orthorhombic BaVO₂S (Pmm2) (ε_[010] = +2.25%, uniaxial) was studied in rev-vdW-DF2, where its near-Fermi-level density of states (DOS, window half-width ≈ 0.2 eV) equals 0.456 states/eV per atom, its near-EF spin polarization equals 78.61 % and its largest on-site spin moment equals 0.734 Bohr magnetons.
Within mBJ, SiGeO4 (P21/c) is found to have a computed min. direct gap of 4.887 eV.
rhombohedral MgGeTi₂O₆ (R3) was studied in B3LYP, where its computed band gap equals 3.1 eV.
SrCuP (P63/mmc) was studied in r²SCAN, where its near-Fermi-level density of states (DOS, window half-width ≈ 0.2 eV) equals 0.073 states/eV per atom.
NiAs-type AuSn was studied in GGA-PBE (remark: doubtful: the differences between the cells may be largely numerical noise or rounding; without LO-TO splitting), where its highest phonon wavenumber at q = 0 (without LO–TO splitting) equals 151 1/cm.
Within MACE-MPA-0+D3(BJ) (machine-learned potential), monoclinic TiSiN₂O (Cc) (remark: doubtful: it relaxed to a cell whose proportions differ from the given one's by over 8%; without LO-TO splitting) is found to have a highest phonon wavenumber at q = 0 (without LO–TO splitting) of 929 1/cm.
Within GGA-PBE, monoclinic LiTaO₃ (C2/c) (-1% equibiaxial strain in (100)) (remark: doubtful) is found to have a CBM effective mass of 2.38 m_e.
Within HSE06+D3(BJ), Li4SrSe2F2 (P4/mmm) is found to have a computed band gap of 2.5 eV.
TiP-type MoC was studied in r²SCAN, where its mean atomic volume equals 10 Å³/atom.
Within optB88-vdW, rock-salt GeS (Fm-3m) is found to have a bulk modulus of 62 GPa. Measurements on GeS (alpha-SnS type, Pnma) find a bulk modulus of 40.7 GPa.
Within GGA-PBEsol, SnGeSiCO8 (Imm2) is found to have a CBM effective mass of 0.38 m_e.
In2Ga3AsN4 (P1) was studied in GFN1-xTB (tight binding), where its mean atomic volume equals 16 Å³/atom.
Within AM05, monoclinic Fe₂GeS₂Se (Pc) (ε_[001] = -2.4%, uniaxial) is found to have a CBM effective mass of 1.06 m_e.
Within GGA-PBEsol, monoclinic ZrGe₃Si₂N₈ (C2) (+3% equibiaxial strain in (001)) is found to have a lattice constant a of 9.955 Å, a length of lattice vector b of 6.887 Å, a cell length c of 6.657 Å, a mass per unit volume of 4.845 g/cm3, an average nearest-neighbor distance of 1.800 Å and a minimum first-shell distance around Zr of 2.027 Å.
trigonal TaHfCN (P3m1) (lattice parameters set to TaNbCN values) was studied in GGA-PBEsol, where its near-Fermi-level density of states (DOS, window half-width ≈ 0.2 eV) equals 0.629 states/eV per atom and its average Fermi velocity equals 3.343 10⁵ m/s.
monoclinic SnWO₅ (Cc) was studied in PET-OMat-S (machine-learned potential), where its bulk modulus equals 83 GPa.
Within SevenNet-l3i5 (machine-learned potential), trigonal Cs₂CuScCl₆ (P3̄m1) (-0.5% equibiaxial strain in (112̄0)) is found to have a total energy per atom referenced to zero strain of -1.419 meV atom⁻¹ and an average in-plane normal stress (+ tensile, − compressive) of -0.284 GPa.
monoclinic ordered Ge₀.₅Si₄.₅C (Pm) (ε_[100] = +1%, uniaxial) was studied in PBE+D3, where its near-Fermi-level density of states (DOS, window half-width ≈ 0.4 eV) equals 0.092 states/eV per atom.
Ir5CoAl6 (Cmmm) (+2% uniaxial strain along [100], other dimensions held) was studied in GGA-PBE, where its near-Fermi-level density of states (DOS, window half-width ≈ 0.4 eV) equals 0.257 states/eV per atom, its near-EF spin polarization equals 24.79 %, its largest on-site spin moment equals 0.701 Bohr magnetons, its total energy per atom referenced to zero strain equals 5.909 meV atom⁻¹ and its axial stress under uniaxial loading (tensile positive) equals 6.965 GPa.
Ni3N (P6322) (+2% biaxial strain in the (0001) plane) was studied in GGA-PBE, where its near-Fermi-level density of states (DOS, window half-width ≈ 0.2 eV) equals 0.599 states/eV per atom, its total energy per atom referenced to zero strain equals 5.948 meV atom⁻¹ and its average in-plane normal stress (+ tensile, − compressive) equals 4.780 GPa.
Within GGA-PBE, tetragonal BaCu₃Ga₄ (P4/mmm) (+1.5% equibiaxial strain in (001)) is found to have a mean atomic volume of 20 Å³/atom.
zinc-blende InAs (F-43m) (-1% uniaxial strain along [001]) was studied in GGA-PBEsol, where its total energy per atom referenced to zero strain equals 0.347 meV atom⁻¹ and its axial stress under uniaxial loading (tensile positive) equals -0.419 GPa.
Within DFT-LDA, orthorhombic RhCu (Pmmn) is found to have a near-Fermi-level density of states (DOS, window half-width ≈ 0.4 eV) of 1.082 states/eV per atom.
Within r²SCAN, cubic Zr₃SiO₈ (P4̄3m) (ε_[110] = +2.4%, uniaxial) is found to have a mean atomic volume of 11 Å³/atom.
trigonal GeSnS₃Se (P3m1) (-1.5% equibiaxial strain in (0001)) was studied in PBE+D3(BJ), where its mean atomic volume equals 21 Å³/atom.
monoclinic Sc₂Al₃B₃N₈ (Pm) was studied in PET-OMat-S+D3(BJ) (machine-learned potential), where its formation energy from the elements equals -1.2 eV atom⁻¹.
Within GGA-PBE, BaMnO3 (P63mc) (spins alternating (10-10) planes) is found to have a largest on-site spin moment of 2.808 Bohr magnetons. In the lab, BaMnO3 (hexagonal, P63/mmc) shows an ordered moment of 3 μB (for Mn, 1.8 K).
Within PET-MAD-S 1.6 (machine-learned potential), monoclinic ordered Sc₀.₅In₀.₅N (C2/m) is found to have a mean atomic volume of 12 Å³/atom.
trigonal InGa₂N₂Sb (P3m1) was studied in r2SCAN+rVV10, where its mean atomic volume equals 17 Å³/atom.
Within SevenNet-0 (machine-learned potential), Ni2PtPd (C2/m) is found to have a mean atomic volume of 13 Å³/atom.
Within r²SCAN, trigonal Ga₂AlAs₃ (P3m1) (+2.4% equibiaxial strain in (0001)) is found to have a mean atomic volume of 24 Å³/atom.
Within DFT-LDA, hexagonal Ga₂NP (P6̄m2) (remark: doubtful: it relaxed to a cell whose proportions differ from the given one's by over 8%) is found to have a mean atomic volume of 17 Å³/atom.